Computed values

Within HSE06+D3(BJ), Nb2W2S7Te (space group P3m1) is found to have a density of electronic states g(E) within roughly 0.4 eV on either side of the Fermi level of 0.334 states/eV per atom. TaWS<sub>5</sub> (tantalum tungsten sulfide) (space group C2/c) (P = 3 GPa) was studied in DFT-r2SCAN, where its density of electronic states g(E) within roughly 0.4 eV on either side of the Fermi level equals 0.487 states/eV per atom. Within DFT-r2SCAN, Al3B4N6As (space group R3m) (+0.8% biaxial strain in the (0001) plane) is found to have a density of electronic states g(E) within roughly 0.4 eV on either side of the Fermi level of 0.049 states/eV per atom, a total energy per atom referenced to zero strain of 1.700 meV/atom and an avg. in-plane stress (+ = tension) of 4.151 GPa. the Nb-W compound Nb<sub>11</sub>W (space group Immm) (P = 5 GPa) was studied in r²SCAN+SOC, where its density of electronic states g(E) within roughly 0.4 eV on either side of the Fermi level equals 1.246 states/eV per atom. InSb<sub>4</sub>Te<sub>7</sub> (space group P-3m1) (-1.6% biaxial strain parallel to (0001)) was studied in OFR2, where its density of electronic states g(E) within roughly 0.4 eV on either side of the Fermi level equals 0.238 states/eV per atom. the Mn-Cu-Sn compound MnCu<sub>14</sub>Sn (space group P4/mmm) was studied in DFT-r2SCAN, where its density of electronic states g(E) within roughly 0.4 eV on either side of the Fermi level equals 0.305 states/eV per atom, its spin polarization P close to the Fermi level equals -6.50 % and its maximum spin magnetic moment on a single atom equals 4.127 μ_B. Within DFT-PBEsol, Ga4Sb4P5As3 (space group Pmm2) is found to have a density of electronic states g(E) within roughly 0.4 eV on either side of the Fermi level of 0.307 states/eV per atom. Within DFT-HSE06, the V-Mo-Sn compound V<sub>3</sub>Mo<sub>3</sub>Sn<sub>2</sub> (space group R-3) is found to have a density of electronic states g(E) within roughly 0.4 eV on either side of the Fermi level of 0.389 states/eV per atom. C12H8Br2AuN4 (space group P-1, triclinic) (at p = 10 GPa) was studied in PBEsol+D3 (remark: doubtful: the average over energy may be far from the value at the Fermi level itself, and can even change the other way), where its density of electronic states g(E) within roughly 0.4 eV on either side of the Fermi level equals 0.102 states/eV per atom. the Hf-Ga compound Hf<sub>5</sub>Ga<sub>3</sub> (space group P6<sub>3</sub>/mcm) (lattice parameters set to Y<sub>5</sub>Ga<sub>3</sub> values) was studied in DFT-r2SCAN, where its density of electronic states g(E) within roughly 0.4 eV on either side of the Fermi level equals 0.828 states/eV per atom. NbV2S2Se4 (space group P3m1) (spins ferromagnetic) was studied in r²SCAN+D3(BJ), where its density of electronic states g(E) within roughly 0.4 eV on either side of the Fermi level equals 0.234 states/eV per atom, its spin polarization P close to the Fermi level equals -14.27 % and its maximum spin magnetic moment on a single atom equals 1.075 μ_B. Within DFT (LDA), the Zr-Ga compound ZrGa<sub>12</sub> (space group Fm-3m) is found to have a density of electronic states g(E) within roughly 0.4 eV on either side of the Fermi level of 0.447 states/eV per atom. C<sub>6</sub>H<sub>8</sub>P<sub>8</sub>S<sub>8</sub> (space group C2/m) (P = 3 GPa) was studied in rVV10, where its density of electronic states g(E) within roughly 0.4 eV on either side of the Fermi level equals 0.185 states/eV per atom. Within DFT-PBEsol, SrLaCu<sub>2</sub>Ge<sub>12</sub> (strontium lanthanum copper germanide) (space group I4/mmm) (-0.5% biaxial strain parallel to (100)) is found to have a density of electronic states g(E) within roughly 0.4 eV on either side of the Fermi level of 0.446 states/eV per atom, a total energy per atom referenced to zero strain of -0.437 meV/atom and an avg. in-plane stress (+ = tension) of 0.427 GPa. Pd9HfPb2 (space group P-3m1) was studied in mBEEF, where its density of electronic states g(E) within roughly 0.4 eV on either side of the Fermi level equals 0.250 states/eV per atom. the Ca-Ni-Pt compound Ca<sub>8</sub>Ni<sub>3</sub>Pt (space group Pm) (-0.8% uniaxial strain parallel to [001]) was studied in DFT-PBEsol, where its density of electronic states g(E) within roughly 0.4 eV on either side of the Fermi level equals 0.728 states/eV per atom, its total energy per atom referenced to zero strain equals 0.243 meV/atom and its stress along the uniaxial loading direction (positive for tension) equals -0.307 GPa. Within DFT-PBEsol, the Fe-Ni-Zn compound FeNi<sub>9</sub>Zn<sub>2</sub> (space group P4/mmm) (-3% biaxial strain parallel to (001)) is found to have a density of electronic states g(E) within roughly 0.4 eV on either side of the Fermi level of 1.062 states/eV per atom, a spin polarization P close to the Fermi level of -28.84 %, a maximum spin magnetic moment on a single atom of 2.590 μ_B, a total energy per atom referenced to zero strain of 16.34 meV/atom and an avg. in-plane stress (+ = tension) of -8.732 GPa. Within rSCAN, In<sub>4</sub>NP<sub>2</sub>Sb (space group P3m1) (P3m1 atomic arrangement with 40% mixed pairs) is found to have a density of electronic states g(E) within roughly 0.4 eV on either side of the Fermi level of 0.102 states/eV per atom. Within DFT-PBEsol, the Ti-Re-Al compound Ti<sub>3</sub>Re<sub>8</sub>Al (space group P3m1) (+3% biaxial strain parallel to (0001)) (remark: doubtful: the average over energy may be far from the value at the Fermi level itself, and can even change the other way) is found to have a density of electronic states g(E) within roughly 0.4 eV on either side of the Fermi level of 0.851 states/eV per atom. the Sc-Co-Pd-Zn compound Sc<sub>4</sub>Co<sub>2</sub>PdZn (space group R-3m) (↑↓↑↓ spin stacking of (0001) planes) was studied in vdW-DF2, where its density of electronic states g(E) within roughly 0.4 eV on either side of the Fermi level equals 0.706 states/eV per atom and its maximum spin magnetic moment on a single atom equals 0.000 μ_B. tantalum ditelluride (space group P-6m2) was studied in rev-vdW-DF2, where its density of electronic states g(E) within roughly 0.4 eV on either side of the Fermi level equals 0.723 states/eV per atom. the Nb-Pt compound NbPt<sub>3</sub> (space group P2<sub>1</sub>/m) was studied in AM05, where its density of electronic states g(E) within roughly 0.4 eV on either side of the Fermi level equals 0.526 states/eV per atom. Within DFT (LDA), CrHgO<sub>2</sub> (chromium mercury oxide) (space group R-3m) (up-up-down-down spin configuration) is found to have a density of electronic states g(E) within roughly 0.4 eV on either side of the Fermi level of 0.704 states/eV per atom, a maximum spin magnetic moment on a single atom of 2.073 μ_B and a relative energy (ferromagnetic start = 0) of 79.01 meV per Cr atom. the Pt-Co-Ni compound Pt<sub>4</sub>CoNi (space group P4/nmm) (sheared by +1.5% between the [110] and [001] axes) was studied in DFT-PBEsol, where its density of electronic states g(E) within roughly 0.4 eV on either side of the Fermi level equals 1.219 states/eV per atom, its spin polarization P close to the Fermi level equals -35.36 %, its maximum spin magnetic moment on a single atom equals 2.011 μ_B, its total energy per atom referenced to zero strain equals 1.261 meV/atom and its tangential stress equals 1.966 GPa.